Simulation summary

| formula | functional | remark | film's static dielectric constant along the surface normal |
|---|---|---|---|
| ScAl$_3$N$_4$(010)/Pt(111) interface | r2SCAN+rVV10 | this method missed its lab check | 9.18 |